Formula & Space group & Theory & Result \\
\hline
Ba2ScHO3 & I4mm & r2SCAN meta-GGA & shortest Sc–O distance 2.02 Å; shortest Sc–H distance 2.38 Å; shortest Ba–H distance 2.72 Å; shortest Ba–O distance 2.72 Å \\
CuAuF6 & P21/c & r2SCAN meta-GGA & V/N 13 Å³/atom \\
Co3Sn(PO4)4 & Pm & r2SCAN+U & elastic stiffness C11 129 GPa; elastic stiffness C12 14.6 GPa; elastic stiffness C13 43.7 GPa; elastic stiffness C22 148 GPa; elastic stiffness C23 8.6 GPa; elastic stiffness C33 140 GPa \\
Mg2Cd2O3(OH)2 & P-3m1 & r2SCAN+rVV10 & shortest O–H distance 0.96 Å; shortest Mg–O distance 2.09 Å; shortest Cd–O distance 2.31 Å \\